| compound | symmetry | case | theory | remark | result | expt. |
|---|---|---|---|---|---|---|
| CoAg | - | (11-20)-oriented film, approx. thickness 8 Å, Cu instead of the outermost Ag | DFT (PBEsol) | - | vacuum work function 4.5 eV | - |
| PtAuSn8 | - | (010)-oriented film, about 12 Å thick, orientation given in the ordered crystal's axes, with lead in place of the outermost tin | r2SCAN+rVV10+SOC | - | vacuum work function 3.8 eV | - |
| tetragonal InGa2Sb3(100) | I-4m2 | d_slab = 6.6 Å | DFT (LDA) | doubtful: the gap is so narrow that the bands may be crossed or inverted | calculated band-gap energy 0.1 eV | - |
| L12 Zr3Al(111) | - | d_slab = 10.1 Å | DFT (LDA) | - | vacuum work function 4.3 eV | - |
| tetragonal zirconia(100) | - | d_slab = 10.8 Å | DFT (r2SCAN) | - | surface energy per unit area 1.3 J/m² | ZrO2 (tetragonal, P42/nmc): mean surface energy 0.9 J/m² (nanostructure, surface enthalpy, nanocrystalline samples, area from XRD crystallite size, oxide melt solution calorimetry) |
| MnP-type PdSi | Pnma | (001) surface, 6.0 Å film | DFT (PBE) | - | vacuum work function 4.6 eV | - |
| rhombohedral Zn2NCl | R3m | - | PBE+D3(BJ) | - | K0 49 GPa | - |
| InBiBr6 | - | two-dimensional (2D) nanosheet | DFT (PBEsol) | - | E_vac − E_CBM 4.2 eV | - |
| tetragonal K2MgH2F2 | I4/mmm | - | DFT (PBE) | doubtful | mh* (harmonic average over directions) 2.577 m_e | - |
| HfTiN2 | Pmmn | - | r2SCAN+rVV10 | - | calculated band-gap energy 0.0 eV | - |
| trigonal niobium digermanide | P3_212 | neutral Nb-on-Ge antisite defect, simulation box of 27 atoms | DFT (PBEsol) | - | mean radial displacement of the defect's first coordination shell (positive outward) 0.015 Å; greatest distance moved by any host atom 0.102 Å | - |
| Li4TiO4 | Cmcm | In substituting for Ti, 1 in 4 | DFT (PBEsol) | - | cell parameter a 8.006 Å; lattice parameter b 7.275 Å; unit-cell edge length c 6.234 Å; avg. dopant–NN distance (4 neighbors) 2.040 Å; relative change in mean atomic volume 2.125 % | - |
| ω-zirconium(0001) | P6/mmm | d_slab = 11.4 Å | DFT (PBEsol) | - | surface energy per unit area 2.2 J/m² | Zr (α (hcp), P63/mmc): mean surface energy 1.9 J/m² |
| ThCr2B6 | Immm | F substituting for B (site 2 of 2), 8.33% F | DFT (r2SCAN) | - | cell parameter a 3.113 Å; lattice parameter b 6.677 Å; unit-cell edge length c 8.501 Å; avg. dopant–NN distance (3 neighbors) 2.088 Å; relative change in mean atomic volume 4.059 % | - |
| hexagonal CoFe(11-20) | P-6m2 | d_slab = 7.5 Å | DFT (PBE) | - | magnetic moment per atom 2.3 μB per atom | - |
| monoclinic YSc4N5(100) | C2/m | d_slab = 9.3 Å | DFT (PBE) | - | ionization energy 3.8 eV | - |